ordered ZnSn₀.₅Si₀.₅N₂ (space group I4̄, No. 82), neutral Zn on the Si site, 40-atom simulation cell, with respect to the elemental phases | DFT-r2SCAN | E_f: 6.35 eV
niobium molybdenum sulfide (Nb₄MoS₁₀) (space group R3m, No. 160), neutral S vacancy (site 5 of 10), 45-atom simulation cell, with respect to the elemental phases | PET-OMAD-S (machine-learned potential) (remark: doubtful: it includes the strain energy of another functional's geometry) | E_f: 2.83 eV
V₃TiC₂Ge₂ (space group P3m1, No. 156), neutral Ge on the vanadium site (site 2 of 3), 32-atom simulation cell, with respect to the elemental phases | r2SCAN+D3(BJ)-ATM | E_f: 4.92 eV
strontium lead germanide (Sr₂PbGe₂) (space group Cmmm, No. 65), neutral Ge on the Pb site, 30-atom simulation cell, with respect to the elemental phases | DFT-r2SCAN | E_f: 0.66 eV
Sr-La-In compound SrLaIn (space group P6₃/mmc, No. 194), neutral La on the In site, 36-atom simulation cell, with respect to the elemental phases | N12 (remark: doubtful: it includes the strain energy of another functional's geometry) | E_f: 2.71 eV
V2Ti2MoC5 (space group R3m), neutral Ti-on-V antisite (site 2 of 2), 40-atom cell, from the pure elements | r2SCAN+SOC (remark: doubtful: it includes the strain energy of another functional's geometry) | E_f: -1.00 eV
cesium sodium lead fluoride (CsNaPbF₆) (space group P312, No. 149), neutral F vacancy, 27-atom simulation cell, with respect to the elemental phases | DFT-r2SCAN | E_f: 3.35 eV
magnesium cadmium zinc selenide (MgCdZnSe₃) (space group P3m1, No. 156), neutral Zn vacancy, 54-atom simulation cell, with respect to the elemental phases | rev-vdW-DF2 (remark: doubtful: it includes the strain energy of another functional's geometry) | E_f: 3.22 eV
MnAu5Cu2 (space group Pbam), neutral Au vacancy (site 2 of 3), 32-atom cell, from the pure elements | DFT-r2SCAN | E_f: 0.73 eV
cadmium oxide (CdO) (space group P6₃mc, No. 186), neutral interstitial Cd, 32-atom cell, O-rich growth conditions | DFT-PBEsol | E_f: 3.68 eV
hafnium zirconium gallium antimonide (Hf₃Zr₇Ga₃Sb₃) (space group P6̄2m, No. 189), neutral Hf on the Zr site (15-fold site), 32-atom simulation cell, with respect to the elemental phases | r2SCAN+D3(BJ)-ATM | E_f: 0.31 eV
W₃TaS₂Se₆ (space group Pm, No. 6), neutral Se on the W site (site 2 of 3), 24-atom simulation cell, with respect to the elemental phases | DFT-r2SCAN (remark: doubtful: it includes the strain energy of another functional's geometry) | E_f: 4.03 eV
ordered Y₃Ta₀.₅Nb₀.₅O₇ (space group C2/m, No. 12), neutral O vacancy (site 1 of 5), 44-atom simulation cell, with respect to the elemental phases | WC (remark: doubtful: it includes the strain energy of another functional's geometry) | E_f: 5.78 eV
copper chromium oxide (CuCrO₄) (space group C2/c, No. 15), neutral Cu vacancy, 36-atom simulation cell, with respect to the elemental phases | DFT-HSE06 (remark: doubtful: it includes the strain energy of another functional's geometry) | E_f: 2.29 eV
Pd-Cu-In compound Pd₁₅CuIn₄ (space group P4/mmm, No. 123), neutral interstitial N atom, 40-atom simulation cell, with respect to the elemental phases | DFT-r2SCAN | E_f: 1.52 eV
RbGeO₆I (space group P312, No. 149), neutral interstitial Rb, 27-atom simulation cell, with respect to the elemental phases | DFT-r2SCAN | E_f: -0.81 eV
V-Ga compound V₅Ga₃ (space group Fmmm, No. 69), neutral Ga vacancy (10-fold site), 32-atom cell, V-rich growth conditions | DFT-PBEsol | E_f: 3.20 eV
CaGe₃S₄ (space group Pm, No. 6), neutral S vacancy (site 4 of 4), 32-atom simulation cell, with respect to the elemental phases | MACE-MPA-0 (machine-learned potential) (remark: doubtful: it includes the strain energy of another functional's geometry) | E_f: 1.71 eV
magnesium iron rhodium germanide (Mg₂FeRh₄Ge) (space group P4/mmm, No. 123), neutral Ge on the Fe site, 32-atom simulation cell, with respect to the elemental phases | DFT-PBEsol | E_f: -1.63 eV
Ti-Mo-Sn compound TiMoSn (space group I4/mmm, No. 139), neutral Mo on the Ti site, 30-atom simulation cell, with respect to the elemental phases | PET-OMat-S (machine-learned potential) | E_f: 0.91 eV
KBaHgSb (space group F-43m), neutral Ba vacancy, 32-atom cell, from the pure elements | DFT-r2SCAN | E_f: 3.64 eV
rubidium potassium silver antimonide (Rb₂KAg₃Sb₂) (space group R3̄m, No. 166), neutral K on the Rb site, 32-atom simulation cell, with respect to the elemental phases | DFT-r2SCAN | E_f: -0.07 eV
SrAg2SeTe (space group P3m1), neutral Sr vacancy, 30-atom cell, from the pure elements | DFT-PBEsol | E_f: 4.42 eV
Al2V2O7 (space group C2/c), neutral O vacancy (site 2 of 4), 44-atom cell, from the pure elements | DFT-r2SCAN (remark: doubtful: it includes the strain energy of another functional's geometry) | E_f: 6.64 eV
scandium palladium telluride (Sc₂Pd₈Te) (space group P4/mmm, No. 123), neutral Pd on the Sc site, 33-atom simulation cell, with respect to the elemental phases | DFT-PBEsol | E_f: 3.66 eV
Mg-Pt-Sn compound MgPt₆Sn (space group P4/mmm, No. 123), neutral Mg on the Sn site, 32-atom simulation cell, with respect to the elemental phases | DFT-PBEsol | E_f: -0.58 eV
Ag4CuIn3 (space group P3m1), neutral Ag vacancy (site 3 of 4), 32-atom cell, from the pure elements | DFT-r2SCAN (remark: doubtful: the cells may differ in a second way, such as a distortion that only some of them made, so their differences needn't come from the stated change) | E_f: 0.60 eV
MgCdO2 (space group Pmmn), neutral O vacancy (next to 2 Cd and 4 Mg), 32-atom cell, from the pure elements | DFT-PBEsol | E_f: 4.26 eV
Ta-Zn compound TaZn₇ (space group Fm3̄m, No. 225), neutral interstitial O atom, 32-atom cell, Ta-rich growth conditions | DFT-PBEsol (remark: doubtful) | E_f: -0.05 eV
Heusler InAg₂Sc, neutral Ag vacancy, 64-atom simulation cell, with respect to the elemental phases | SG4 (remark: doubtful: it includes the strain energy of another functional's geometry) | E_f: 0.88 eV
indium gallium aluminum antimonide (InGa₄AlSb₆) (space group P2, No. 3), neutral interstitial In, 24-atom simulation cell, with respect to the elemental phases | DFT-r2SCAN (remark: doubtful) | E_f: 2.25 eV
ordered W₁.₅Mo₁.₅Al (space group R32, No. 155), neutral Mo vacancy, 32-atom simulation cell, with respect to the elemental phases | DFT-HSE06 (remark: doubtful: it includes the strain energy of another functional's geometry) | E_f: 4.02 eV